Calculated properties

[PET-OMat-S (machine-learned potential)] BaRh2Cd in R-3m: lowest optical phonon at the zone centre (negative if imaginary) = 29.77 cm⁻¹
[optB88-vdW] MgIrP in P-6m2: lowest optical phonon at the zone centre (negative if imaginary) = 160.6 cm⁻¹
[r2SCAN] CdZnSnSe4 in I-4, (001) biaxial strain, ε = +2%: lowest optical phonon at the zone centre (negative if imaginary) = 58.75 cm⁻¹
[HSE06] In3Ga2N4As in R3m: lowest optical phonon at the zone centre (negative if imaginary) = 45.81 cm⁻¹
[LDA] SrZn5 in P6/mmm: lowest optical phonon at the zone centre (negative if imaginary) = 48.93 cm⁻¹
[PBEsol] Sn4CGe3 in Amm2: lowest optical phonon at the zone centre (negative if imaginary) = 24.17 cm⁻¹
[PBEsol] scandium sesquisulfide in R-3: lowest optical phonon at the zone centre (negative if imaginary) = 124.0 cm⁻¹, mean electronic relative permittivity = 8.242, long-wavelength refractive index (mean over directions) = 2.871, birefringence (extraordinary less ordinary index) = -0.130
[PBEsol] Li3Ga in Fm-3m, -3.6% (110) biaxial strain, out-of-plane dimension fixed: lowest optical phonon at the zone centre (negative if imaginary) = 219.8 cm⁻¹
[HSE06] HfNi2Si2 in I4/mmm, 10 GPa: lowest optical phonon at the zone centre (negative if imaginary) = 158.4 cm⁻¹
[PET-OMat-S+D3(BJ) (machine-learned potential)] Mg2HgZn5Se8 in P3m1, same cell size and shape as Mg2HgZn5S8: lowest optical phonon at the zone centre (negative if imaginary) = -26.98 cm⁻¹
[SevenNet-0 (machine-learned potential)] CsLiO2Cl in Cm: lowest optical phonon at the zone centre (negative if imaginary) = 46.92 cm⁻¹
[PET-OMAD-S (machine-learned potential)] Ir2CuAl4 in R-3m, [1-100], [11-20] shear strain component = +0.75%: lowest optical phonon at the zone centre (negative if imaginary) = 64.48 cm⁻¹